DFT results

formula & symmetry & system & theory & remark & result \\
\hline
wurtzite MgSe & - & applied [0001]–[11$\bar{2}$0] shear of +3.6% & LDA & - & hole mass (harmonic mean over directions) 0.452 m_e \\
Sn$_5$As$_3$ & R3m & - & PET-OMAD-S (machine-learned potential) & without LO-TO splitting & top optical phonon 175 cm-1 \\